compound  case  functional  d(Sn-Si) of the new bond, product [Å]  d(Cl-Si) of the new bond, product [Å]
otherwise hydrogen-terminated Si(001) 2x1 surface with rebonded SB-type steps  reaction SnCl4(g) → SnCl3* + Cl* (dissociative adsorption) at two neighbouring rebonded atoms at a step's foot (bare Si and bare Si), 4.73 nm² cell  r2SCAN+rVV10  2.58  2.08